Simulation summary

Within r2SCAN+rVV10, TiNbAl₆ (C2/m) is found to have a D(E) averaged from about 0.4 eV below to about 0.4 eV above E_F of 0.301 states/eV per atom. A V_{Ge}⁰ center (site 2 of 2) in HfZrGe₂O₈ (I4̄) (24-site supercell) was studied in DFT-PBE, where its average displacement of first-nearest-neighbor atoms away from the defect site equals 0.190 Å and its largest displacement magnitude among host-lattice atoms equals 0.203 Å. Within DFT-PBE, ZrTi₃GaAl₃ (Pm) is found to have a Ti–neighbour distance averaged over the 12 closest atoms of 2.867 Å and a Zr–neighbour distance averaged over the 12 closest atoms of 2.925 Å. A (0001) slab of rhombohedral indium sesquioxide (d_slab = 4.9 Å) was studied in DFT-r2SCAN, where its surface energy equals 1.4 J/m2. Within revPBE+D3, a V_{As}⁰ center in In₃P₂As (P3m1) (vs. pure elements, 24 atoms/cell) (remark: doubtful: it includes the strain energy of another functional's geometry) is found to have a formation energy E_f of 2.3 eV. Within DFT-r2SCAN, spinel CdRh₂O₄ (remark: doubtful) is found to have a ΔH_f of -1.1 eV per atom. Within DFT-PBEsol, Pt₈Ge₃Si₅ (Cm) is found to have a ΔH_f of -0.6 eV per atom. An ultrathin sheet of Ga₂SeS was studied in DFT (LDA) (remark: doubtful), where its ionization energy equals 6.4 eV. A (1 0 0) slab of Pd₂Ni₃ (C2/m) (d_slab = 11.2 Å) was studied in DFT-PBE, where its net magnetization equals 0.6 μ_B/atom. Within DFT-PBEsol, a neutral Ru-on-Pt antisite in Ru3Pt (Imm2) (36-atom cell, Ru-rich) is found to have a formation energy E_f of -0.2 eV. Cs₄SnGeI₇Cl₅ (P1) was studied in DFT-r2SCAN, where its ΔH_f equals -1.4 eV per atom. Within DFT-PBEsol, Ni substituting for Co in Co (Fm-3m) (12.5% Ni) is found to have a lattice constant a of 3.462 Å, an average distance from the dopant site to its 12 nearest neighbors of 2.448 Å and a relative variation of the volume per atom of -0.090 %. Within LAK, a (112̄0) slab of rhombohedral tetraaluminium tricarbide (d_slab = 8.3 Å) (remark: doubtful: it includes the strain energy of another functional's geometry) is found to have a surface energy of 2.0 J/m2. Ga₂S₂Te (I4₁md) was studied in DFT-PBE, where its lattice constant a equals 7.232 Å and its lattice constant c equals 10.40 Å. Within DFT-PBEsol, HfNb₂TiO₈ (Pmmm) is found to have a lattice constant a of 3.025 Å, a b-axis lattice constant of 6.768 Å, a lattice constant c of 6.774 Å, a calculated density of 6.467 g/cc, an average distance from each atom to its closest neighbor of 2.007 Å and a Nb–neighbour distance averaged over the 6 closest atoms of 2.032 Å. Within DFT (LDA), a V_{K}⁰ center in KLaTi₂O₆ (P4/mmm) (vs. pure elements, 40 atoms/cell) is found to have a formation energy E_f of 4.6 eV. Within DFT-r2SCAN, an As_{Si} center in CaPd₂Si₂ (I4/mmm) (1/10 substitution) is found to have a ΔE_sub of -0.2 eV. Within DFT-PBEsol, In₃TeSeS (P3m1) is found to have a V/N of 25 A^3/atom. Within PBE+D3(BJ), Cu₃SSe₂ (Cmcm) is found to have a D(E) averaged from about 0.4 eV below to about 0.4 eV above E_F of 0.366 states/eV per atom. A (1 1 0) slab of monoclinic Nb₆C₅ (d_slab = 4.5 Å) was studied in DFT-PBEsol, where its D(E) averaged from about 0.2 eV below to about 0.2 eV above E_F equals 0.722 states/eV per atom. Within DFT-PBEsol, a (112̄0) slab of MgZnSSe (R3m) (d_slab = 8.0 Å) is found to have an electron affinity of 3.6 eV. Within DFT (LDA), a Ti_{In} center (next to 2 As and 2 P) in In₂Ga₄PAs₅ (Pm) (1/4 substitution) is found to have a cell spin magnetic moment of 0.925 μB and a maximum site-projected spin moment of 0.735 μB. A Bi_{Te} center in NbWS₃Te (P3m1) ((0001) biaxial strain ε_∥ = +0.8% (ordered-cell indexing), 1 of 4 sublattice sites) was studied in DFT (LDA) (remark: doubtful), where its D(E) averaged from about 0.4 eV below to about 0.4 eV above E_F equals 0.538 states/eV per atom. Within DFT (LDA), SrHfBi₄Sb₂ (P4̄m2) is found to have a V/N of 28 A^3/atom.